crystal & symmetry & system & theory & work function φ [eV] \\
\hline
B1 S4 Th5 & I4/m & (3 1 0) surface plane & r2SCAN meta-GGA & 2.4 \\